Crystal  Symmetry  System  Functional  Remark  Result  lab value
Cu1 Na1 Te1  P4/nmm, no. 129  -  HSE06 hybrid DFT  -  calculated band gap E_g 1.68 eV  -
Ge2 Ir1 Ni1  P2_1/m, no. 11  -  r2SCAN meta-GGA  -  calculated density 11.23 g/cm3; decomposition energy (negative if stable) 15 meV per atom; crystal binding energy relative to isolated atoms 5.21 eV atom⁻¹; DOS at the Fermi level 0.21 per eV per atom  -
A-type La2O3  -  -  evGW0  -  calculated band gap E_g 6.09 eV  band gap = 6.0 eV (indirect, approximate)
Ba7Sr5Mo4N16  P21  -  r2SCAN meta-GGA  -  magnetic moment 0.00 Bohr magnetons per atom  -
C4 Zr5  I4/m, no. 87  -  DFT (PBEsol)  -  compression modulus 194 GPa  -
cuspidine-type Gd4Ga2O9  -  -  r2SCAN meta-GGA  -  lowest zone-centre optical mode frequency 59 cm⁻¹  -
Ag1 Ca2 O6 Sb1  P2_1/c, no. 14  -  r2SCAN meta-GGA  -  magnetic moment 0.00 Bohr magnetons per atom  -
B5 Ir2 Pt1 Ru2 (101)  Imm2, no. 44  -  RPBE  on the Pt side of (101), next to B and Ru, at a higher saddle than the lowest, with the bond at 1.98 Å  transition-state energy E_TS for dissociative adsorption of N2 with the RPBE functional 2.434 eV  -
Cs2 Li1 O4 V1  Cmc2_1, no. 36  -  r2SCAN meta-GGA  -  magnetic moment 0.00 Bohr magnetons per atom  -
LiNbO3-type ZnTiO3  R3c  -  HSEsol  -  calculated E_g^dir 4.64 eV; calculated density 5.38 g/cm3; decomposition energy (negative if stable) 40 meV per atom  ZnTiO3 (R-3): band gap = 3.06 eV, density = 5.16 g/cm³
Nb2 O8 Zn1 Zr1  P2, no. 3  -  r2SCAN meta-GGA  -  elastic shear modulus 60 GPa; Young's modulus of elasticity 159 GPa  -
CdZn2O3  Cc  (22-1) surface  r2SCAN meta-GGA  may be polar  surface energy per unit area 1.31 J/m²  -